HSE06+SOC run on InP/In0.8125Ga0.1875As0.6875P0.3125 heterojunction, (001) orientation, at the in-plane lattice constant of InAs0.0625P0.9375 finished: conduction band step from InP to In0.8125Ga0.1875As0.6875P0.3125 = -0.279 eV, valence band step from In0.8125Ga0.1875As0.6875P0.3125 to InP = -0.357 eV, computed band gap of InP = 1.362 eV, computed band gap of In0.8125Ga0.1875As0.6875P0.3125 = 0.726 eV
HSE06+SOC run on ZnS0.3125Se0.5625Te0.125/Cd0.25Mg0.75S on GaAs(001) finished: conduction band step from ZnS0.3125Se0.5625Te0.125 to Cd0.25Mg0.75S = 0.096 eV, valence band step from Cd0.25Mg0.75S to ZnS0.3125Se0.5625Te0.125 = 1.467 eV, computed band gap of ZnS0.3125Se0.5625Te0.125 = 2.142 eV, computed band gap of Cd0.25Mg0.75S = 3.705 eV
HSE06+SOC run on InP/In0.5Al0.5As on InP(001) finished: conduction band step from InP to In0.5Al0.5As = 0.221 eV, valence band step from In0.5Al0.5As to InP = -0.176 eV, computed band gap of InP = 1.384 eV, computed band gap of In0.5Al0.5As = 1.429 eV
HSE06+SOC run on MgS/Ga0.375Al0.625As heterojunction, (110) orientation, at the in-plane lattice constant of Ge (remark: this method failed a lab check: barrier for electrons) finished: conduction band step from MgS to Ga0.375Al0.625As = -0.125 eV
HSE06+SOC run on Al0.9375In0.0625As/GaP0.125As0.875 heterojunction, (001) orientation, at the in-plane lattice constant of GaAs finished: conduction band step from Al0.9375In0.0625As to GaP0.125As0.875 = -0.051 eV, valence band step from GaP0.125As0.875 to Al0.9375In0.0625As = -0.472 eV, computed band gap of Al0.9375In0.0625As = 1.923 eV, computed band gap of GaP0.125As0.875 = 1.401 eV
HSE06+SOC run on Ga0.875Al0.125Sb/GaSb heterojunction, (001) orientation, at the in-plane lattice constant of InAs finished: conduction band step from Ga0.875Al0.125Sb to GaSb = -0.070 eV, valence band step from GaSb to Ga0.875Al0.125Sb = -0.053 eV, computed band gap of Ga0.875Al0.125Sb = 0.733 eV, computed band gap of GaSb = 0.610 eV
HSE06+SOC run on Mg0.9375Hg0.0625Se/Zn0.375Hg0.625Se heterojunction, (001) orientation, at the in-plane lattice constant of Hg0.4375Mg0.5625Se finished: conduction band step from Mg0.9375Hg0.0625Se to Zn0.375Hg0.625Se = -1.483 eV, valence band step from Zn0.375Hg0.625Se to Mg0.9375Hg0.0625Se = -0.931 eV, computed band gap of Mg0.9375Hg0.0625Se = 2.900 eV, computed band gap of Zn0.375Hg0.625Se = 0.486 eV
a dielectric-dependent hybrid+SOC run on PbTiO3/SrGe0.75Ti0.25O3 heterojunction, (001) orientation, at the in-plane lattice constant of SrTiO3 (remark: this method failed a lab check: barrier for electrons) finished: conduction band step from PbTiO3 to SrGe0.75Ti0.25O3 = 0.680 eV
HSE06+SOC run on Ga0.3125Al0.6875N/Ga0.5625Al0.4375N heterojunction, (0001) orientation, at the in-plane lattice constant of Al0.625Ga0.375N finished: conduction band step from Ga0.3125Al0.6875N to Ga0.5625Al0.4375N = -0.341 eV, computed band gap of Ga0.3125Al0.6875N = 4.735 eV, computed band gap of Ga0.5625Al0.4375N = 4.214 eV
HSE06+SOC run on Ga0.5625In0.4375As/InP heterojunction, (110) orientation, at the in-plane lattice constant of InP finished: conduction band step from Ga0.5625In0.4375As to InP = 0.324 eV, valence band step from InP to Ga0.5625In0.4375As = 0.459 eV, computed band gap of Ga0.5625In0.4375As = 0.601 eV, computed band gap of InP = 1.384 eV
HSE06+SOC run on Al0.125In0.875As/InP0.8125As0.1875 heterojunction, (001) orientation, at the in-plane lattice constant of InP0.8125As0.1875 finished: conduction band step from Al0.125In0.875As to InP0.8125As0.1875 = 0.204 eV, valence band step from InP0.8125As0.1875 to Al0.125In0.875As = 0.359 eV, computed band gap of Al0.125In0.875As = 0.593 eV, computed band gap of InP0.8125As0.1875 = 1.157 eV
HSE06+SOC run on GaSb0.0625As0.9375/Ga0.25Al0.75As heterojunction, (001) orientation, at the in-plane lattice constant of GaAs finished: conduction band step from GaSb0.0625As0.9375 to Ga0.25Al0.75As = 0.277 eV, valence band step from Ga0.25Al0.75As to GaSb0.0625As0.9375 = 0.551 eV, computed band gap of GaSb0.0625As0.9375 = 1.133 eV, computed band gap of Ga0.25Al0.75As = 1.961 eV
a dielectric-dependent hybrid+SOC run on β-AlGa0.75In0.25O3/β-Ga0.5Al1.5O3 heterojunction, (010) orientation, at the in-plane lattice constant of β-AlGa0.75In0.25O3 finished: conduction band step from β-AlGa0.75In0.25O3 to β-Ga0.5Al1.5O3 = 0.875 eV, computed band gap of β-AlGa0.75In0.25O3 = 5.796 eV, computed band gap of β-Ga0.5Al1.5O3 = 6.736 eV
HSE06+SOC run on CdS/Hg0.125Mg0.875S0.375Se0.625 heterojunction, (001) orientation, at the in-plane lattice constant of InP finished: conduction band step from CdS to Hg0.125Mg0.875S0.375Se0.625 = 0.655 eV, valence band step from Hg0.125Mg0.875S0.375Se0.625 to CdS = 0.057 eV, computed band gap of CdS = 2.092 eV, computed band gap of Hg0.125Mg0.875S0.375Se0.625 = 2.803 eV
HSE06+SOC run on Zn0.75Cd0.25Se0.4375Te0.5625/InP heterojunction, (110) orientation, at the in-plane lattice constant of InP (remark: this method failed a lab check: barrier for electrons) finished: conduction band step from Zn0.75Cd0.25Se0.4375Te0.5625 to InP = -0.474 eV
HSE06+SOC run on In0.1875Ga0.8125N/Al0.0625Ga0.9375N on GaN(0001) finished: conduction band step from In0.1875Ga0.8125N to Al0.0625Ga0.9375N = 0.597 eV, computed band gap of In0.1875Ga0.8125N = 2.385 eV, computed band gap of Al0.0625Ga0.9375N = 3.346 eV
HSE06+SOC run on Al0.625In0.375P/Al0.9375Ga0.0625As0.625P0.375 heterojunction, (001) orientation, at the in-plane lattice constant of In0.125Ga0.875P finished: conduction band step from Al0.625In0.375P to Al0.9375Ga0.0625As0.625P0.375 = -0.039 eV, valence band step from Al0.9375Ga0.0625As0.625P0.375 to Al0.625In0.375P = -0.137 eV, computed band gap of Al0.625In0.375P = 2.041 eV, computed band gap of Al0.9375Ga0.0625As0.625P0.375 = 1.866 eV
HSE06+SOC run on In0.4375Al0.125Ga0.4375As/InP heterojunction, (001) orientation, at the in-plane lattice constant of InP finished: conduction band step from In0.4375Al0.125Ga0.4375As to InP = 0.141 eV, valence band step from InP to In0.4375Al0.125Ga0.4375As = 0.406 eV, computed band gap of In0.4375Al0.125Ga0.4375As = 0.837 eV, computed band gap of InP = 1.384 eV
HSE06+SOC run on Al0.8125Ga0.1875As0.875Sb0.125/Cd0.3125Mg0.6875S0.9375Se0.0625 heterojunction, (110) orientation, at the in-plane lattice constant of Ge (remark: this method failed a lab check: barrier for electrons) finished: conduction band step from Al0.8125Ga0.1875As0.875Sb0.125 to Cd0.3125Mg0.6875S0.9375Se0.0625 = -0.289 eV
HSE06+SOC run on Cd0.9375Mg0.0625S0.0625Se0.9375/Zn0.5Mg0.5Se0.4375Te0.5625 heterojunction, (001) orientation, at the in-plane lattice constant of InP finished: conduction band step from Cd0.9375Mg0.0625S0.0625Se0.9375 to Zn0.5Mg0.5Se0.4375Te0.5625 = 1.215 eV, valence band step from Zn0.5Mg0.5Se0.4375Te0.5625 to Cd0.9375Mg0.0625S0.0625Se0.9375 = -0.412 eV, computed band gap of Cd0.9375Mg0.0625S0.0625Se0.9375 = 1.474 eV, computed band gap of Zn0.5Mg0.5Se0.4375Te0.5625 = 2.277 eV
HSE06+SOC run on In0.5Ga0.5As/InP on InP(110) finished: conduction band step from In0.5Ga0.5As to InP = 0.295 eV, valence band step from InP to In0.5Ga0.5As = 0.446 eV, computed band gap of In0.5Ga0.5As = 0.644 eV, computed band gap of InP = 1.384 eV
HSE06+SOC run on In0.6875Al0.3125As0.5625P0.4375/In0.625Al0.375As0.75P0.25 on InP(001) finished: conduction band step from In0.6875Al0.3125As0.5625P0.4375 to In0.625Al0.375As0.75P0.25 = 0.005 eV, valence band step from In0.625Al0.375As0.75P0.25 to In0.6875Al0.3125As0.5625P0.4375 = -0.032 eV, computed band gap of In0.6875Al0.3125As0.5625P0.4375 = 1.395 eV, computed band gap of In0.625Al0.375As0.75P0.25 = 1.369 eV
HSE06+SOC run on In0.5625Ga0.4375As0.75Sb0.25/AlAs0.0625Sb0.9375 on InAs(001) finished: conduction band step from In0.5625Ga0.4375As0.75Sb0.25 to AlAs0.0625Sb0.9375 = 1.160 eV, valence band step from AlAs0.0625Sb0.9375 to In0.5625Ga0.4375As0.75Sb0.25 = 0.110 eV, computed band gap of In0.5625Ga0.4375As0.75Sb0.25 = 0.194 eV, computed band gap of AlAs0.0625Sb0.9375 = 1.465 eV
HSE06+SOC run on InP/InP0.875As0.125 heterojunction, (110) orientation, at the in-plane lattice constant of InP finished: conduction band step from InP to InP0.875As0.125 = -0.042 eV, valence band step from InP0.875As0.125 to InP = -0.099 eV, computed band gap of InP = 1.384 eV, computed band gap of InP0.875As0.125 = 1.244 eV
HSE06+SOC run on AlP0.1875As0.8125/GaP0.4375As0.5625 heterojunction, (001) orientation, at the in-plane lattice constant of GaAs finished: conduction band step from AlP0.1875As0.8125 to GaP0.4375As0.5625 = 0.236 eV, valence band step from GaP0.4375As0.5625 to AlP0.1875As0.8125 = -0.523 eV, computed band gap of AlP0.1875As0.8125 = 1.959 eV, computed band gap of GaP0.4375As0.5625 = 1.672 eV
a dielectric-dependent hybrid+SOC run on La0.5Y0.5Al0.25Ga0.75O3/KNb0.25Ta0.75O3 heterojunction, (001) orientation, at the in-plane lattice constant of LaAl0.75Y0.25O3 (remark: this method failed a lab check: barrier for electrons) finished: conduction band step from La0.5Y0.5Al0.25Ga0.75O3 to KNb0.25Ta0.75O3 = -2.673 eV
HSE06+SOC run on GaSb/In0.875Ga0.125As0.5Sb0.5 on GaSb(001) finished: conduction band step from GaSb to In0.875Ga0.125As0.5Sb0.5 = -0.589 eV, valence band step from In0.875Ga0.125As0.5Sb0.5 to GaSb = 0.122 eV, computed band gap of GaSb = 0.589 eV, computed band gap of In0.875Ga0.125As0.5Sb0.5 = 0.122 eV
HSE06+SOC run on GaAs0.375Sb0.625/Al0.1875Ga0.8125As0.8125Sb0.1875 on InP(001) finished: conduction band step from GaAs0.375Sb0.625 to Al0.1875Ga0.8125As0.8125Sb0.1875 = -0.128 eV, valence band step from Al0.1875Ga0.8125As0.8125Sb0.1875 to GaAs0.375Sb0.625 = 0.344 eV, computed band gap of GaAs0.375Sb0.625 = 0.648 eV, computed band gap of Al0.1875Ga0.8125As0.8125Sb0.1875 = 0.864 eV
a dielectric-dependent hybrid+SOC run on Ba0.5Sr0.5Hf0.75Ti0.25O3/KTaO3 heterojunction, (001) orientation, at the in-plane lattice constant of KTaO3 (remark: this method failed a lab check: barrier for electrons) finished: conduction band step from Ba0.5Sr0.5Hf0.75Ti0.25O3 to KTaO3 = -0.787 eV
HSE06+SOC run on In0.6875Al0.3125As0.1875P0.8125/In0.125Al0.875As0.8125P0.1875 on GaAs(001) finished: conduction band step from In0.6875Al0.3125As0.1875P0.8125 to In0.125Al0.875As0.8125P0.1875 = -0.045 eV, valence band step from In0.125Al0.875As0.8125P0.1875 to In0.6875Al0.3125As0.1875P0.8125 = 0.066 eV, computed band gap of In0.6875Al0.3125As0.1875P0.8125 = 1.905 eV, computed band gap of In0.125Al0.875As0.8125P0.1875 = 1.926 eV
HSE06+SOC run on Si0.875Ge0.0625Sn0.0625/Ge0.65625Si0.34375 heterojunction, (001) orientation, at the in-plane lattice constant of Si0.40625Ge0.59375 finished: conduction band step from Si0.875Ge0.0625Sn0.0625 to Ge0.65625Si0.34375 = 0.401 eV, valence band step from Ge0.65625Si0.34375 to Si0.875Ge0.0625Sn0.0625 = -0.306 eV, computed band gap of Si0.875Ge0.0625Sn0.0625 = 0.847 eV, computed band gap of Ge0.65625Si0.34375 = 0.942 eV
HSE06+SOC run on InP0.9375As0.0625/In0.5625Ga0.4375As0.9375P0.0625 heterojunction, (110) orientation, at the in-plane lattice constant of InP finished: conduction band step from InP0.9375As0.0625 to In0.5625Ga0.4375As0.9375P0.0625 = -0.277 eV, valence band step from In0.5625Ga0.4375As0.9375P0.0625 to InP0.9375As0.0625 = -0.381 eV, computed band gap of InP0.9375As0.0625 = 1.313 eV, computed band gap of In0.5625Ga0.4375As0.9375P0.0625 = 0.655 eV